First-principles data

With r2SCAN, we obtain for an O atom (bonded to 3 Ga; 3.99 Å from the defect) at interstitial H (charge -1; as a hydroxyl; nearest metals Ga at 2.4 Å, In at 2.5 Å, In at 2.8 Å, Ga at 2.9 Å and Ga at 3.0 Å) in amorphous In-Ga oxide (In:Ga = 1:2) (remark: such values missed their lab check; a learned potential made the glass; it may ionize in a larger cell; metals trap two of the electrons, and in HSE06 such forms are almost never as stable as charge +1) a ¹⁷O quadrupolar coupling constant C_Q of 3.81 MHz and an EFG tensor asymmetry of 0.53.

Calculations on a gold substitutional in diamond cubic Si [No. 227] (in its lowest form at each charge) with HSE06 (remark: the spin is unsure; it may have changed its form) yield an E_form(ε = -1%) − E_form(ε = 0), uniaxial σ ∥ [110], q = 0, lowest-energy orientation of -99 meV.

With optB88-vdW//rev-vdW-DF2, we obtain for CHNH2 on a C54 TiSi2(131) surface terminated by both Si and Ti atoms (indexed with a < b < c) (remark: the same calculation in rev-vdW-DF2 missed its lab check) a formation energy (gas-phase references: CH4, NH3, H2) of 0.37 eV.

With rev-vdW-DF2, we obtain for gaseous Ga2(NHtBu)2H4 (from the crystal with space group Pccn, 4 formula units per primitive cell) a permanent dipole moment of 0.00 D and an average gallium–nitrogen bond length of 2.033 Å.

Calculations on L12 NbZn3 with PBEsol + Boltzmann transport (remark: the same calculation in r2SCAN missed its lab check) yield an electron mean free path λ at 295 K, from the ρλ product and the phonon-limited resistivity of 13.8 nm and a current-weighted electron MFP at 295 K of 14.7 nm.

Calculations on the complex formed by boron replacing silicon and oxygen replacing carbon in 4H-SiC (in its lowest form at each charge) with HSE06 (remark: not checked against measurements) yield a defect relaxation volume for q = 0 of -5.6 Å³, a biaxial strain coefficient of the formation energy, (001) plane, tensile strain positive, charge state q = 0 of 82 meV/%, a dE_f/dε for uniaxial stress ∥ [100] (ε > 0 in tension, q = 0, min. over orientations) of -15 meV/% and a strain sensitivity of the defect formation energy under [100] uniaxial tensile stress, signed maximum over orientations (q = 0) of 127 meV/%.

With HSE06, we obtain for indium replacing silicon in tetragonal ordered Ge0.25Si0.75 [No. 115] (an ordered alloy, on the 2g site with 2 Si + 2 Ge neighbours at a mean 2.38 Å) a d_NN(In–Si) at q = 0 of 2.51 Å and an In off-site displacement, q = 0 of 0.05 Å.

Calculations on InAs (F-43m) with Bi on 3.12% of the As sites (5.6×10²⁰ cm⁻³) (periodic array of neutral dopants, at the undoped r2SCAN+rVV10 lattice, no spin-orbit coupling) with TASK on r2SCAN geometries (remark: not checked against measurements) yield a root-mean-square matrix element for electron scattering by dopants, multiplied by the cell volume, at wavevector transfer 0.90 Å⁻¹ and 1.27 eV from the band edge of 64 eV Å³.

With rev-vdW-DF2//r2SCAN+rVV10, we obtain for AlCl3 adsorbed on bare tetragonal SrTiO3(001), SrO-ended (coverage 0.83 per nm², intact) (remark: not checked against measurements; the real surface's reconstruction is left out) an adsorption energy relative to ½ Al2Cl6 of -3.47 eV.

Calculations on the reaction OH* + MeSO3H → O3SMe* + H2O (MeSO3H = methanesulfonic acid) on non-crystalline HfO2 with 6.7 surface OH groups per square nanometer (1.19 nm² cell) with rev-vdW-DF2//r2SCAN+rVV10 (remark: not checked against measurements; one patch of a glass that a learned potential made; other bonds change too) yield a reaction energy to the fully separated products, referenced to the separated reactants of 0.00 eV and an energy required to desorb the gaseous product of 1.83 eV.

Calculations on a C atom (in a molecule with no bond to the surface; bonded to 3 H and C) of intact adsorbed EtOH on TMS-functionalized α-cristobalite SiO2(101) with 2.4 O-TMS and 2.4 OH per nm² (coverage 0.61 per nm²) with HSE06 ΔSCF on r2SCAN+rVV10 geometries (remark: not checked against measurements; one of several forms of this termination) yield a core-level C 1s binding-energy shift (relative to C bonded to 3 H and C in gaseous EtOH) of -0.90 eV.

With scalar-relativistic r2SCAN, we obtain for the Si + Re system (two neutral atoms in free space) (lowest electronic state found, head-on collision, by centre-of-mass energy) (remark: not checked against measurements) a distance of closest approach at 300 eV of 0.798 Å, a distance of closest approach at 1000 eV of 0.565 Å and a distance of closest approach at 3000 eV of 0.3956 Å.